DFT results

Q: What does HSE06 at r2SCAN's lattice give for F on O's site next to Si on Y's site in cubic Y2O3 (Ia-3) (charge 0, C1 symmetry)?
A: The average distance between the defect Si atom and 3 neighboring O atoms is 1.699 angstrom and the average distance between the defect F atom and 2 neighboring Y atoms is 2.265 angstrom.

Q: What does RPBE at r2SCAN's lattice give for a defect pair of substitutional hafnium on the aluminum site and substitutional silicon on the aluminum site in theta-alumina (charge state -2, Cs symmetry)?
A: The average distance between the defect Si atom and 3 neighboring O atoms is 1.740 angstrom.